Computed values

Al vacancy on Al-terminated D023 Al3Zr(103), without reconstruction, thermodynamically most stable termination by RPBE (remark: the same calculation in r2SCAN missed its lab check on pure metals' adatoms; this ideal face wouldn't be stable in equilibrium) => migration barrier parallel to [010] 0.68 eV, migration energy E_m for motion across [010] 1.33 eV